Computed values

Formula; System; Method; Remark; Transition level above valence band of amorphous InGaZn4O7 (+1/0) [eV]
O_i point defect near the interface of a-Al₂O₃ on a-InGaZn₄O₇; 0.7 Å into the amorphous Al2O3 from interface 1, bonded to 1 Al + 3 Zn at charge +1, bonded to 1 Al + 1 Ga + 1 Zn at charge -2; TASK; "one site in one model; the glass itself may hold the carrier; the defect moves or rebonds away from this site; not converged with the cell's size; its depth differs with its charge; the same calculation in HSE06 missed its lab check"; 0.11